Calculated properties

- wurtzite gallium(III) nitride, As–Ca complex ($\mathrm{As_{N}}$–$\mathrm{Ca_{Ga}}$), charge +3, atom: Ca with 6 N at 2.21 to 2.49 Å, 4 Ga at 2.47 to 2.82 Å and 1 As at 2.62 Å, part of the defect: r2SCAN ΔSCF (remark: such values missed their lab check, which had only other elements) core-level Ca 2p binding-energy shift (relative to Ca on Ga's site at charge -1) 1.78 eV, initial-state part of the Ca 2p shift (relative to Ca on Ga's site at charge -1) 2.10 eV, final-state (screening) part of the Ca 2p shift (relative to Ca on Ga's site at charge -1) -0.32 eV